Calculated properties

| Formula | Symmetry | Method | Shear modulus (Hill average) [GPa] | Young's modulus (Hill average) [GPa] | Highest zone-centre vibration of the computed cell [cm⁻¹] | Energy of mixing from ZnAlAsSe and ZnAlSbSe in the R3m structure [meV/atom] | Poisson's ratio (Hill average) | Longitudinal speed of sound in a polycrystal [km/s] |
|---|---|---|---|---|---|---|---|---|
| Zn3Al3Sb2AsSe3 | Cm | PET-MAD-S 1.6 (machine-learned potential) | 30.00 | 75.95 | 356.2 | 3.512 | 0.266 | 4.526 |